First-principles data

crystal, space group, system, method, remark, absolute Seebeck coefficient S(T = 300 K) at doping level N = 1e+18 cm⁻³ [uV/K], absolute Seebeck coefficient S(T = 300 K) at doping level N = 1e+19 cm⁻³ [uV/K], absolute Seebeck coefficient S(T = 300 K) at doping level N = 1e+20 cm⁻³ [uV/K], absolute Seebeck coefficient S(T = 300 K) at doping level N = 1e+21 cm⁻³ [uV/K]
Ta3S2, "Aem2, No. 39", n-type conduction, r2SCAN + spin-orbit coupling, "The undoped crystal's own electrons and holes change the coefficient by 10 μV/K or more up to 10²⁰ per cm³ at 300 K, up to 10²⁰ at 600 K and up to 10²¹ at 900 K, and the second set's often at heavier doping and lower temperature too. Those values, of which some even have their sign reversed, hang on the overlap, and on giving electrons and holes the same relaxation time. r2SCAN can close a real gap. HSE06 gives these bands no gap", 4, -1, -42, -19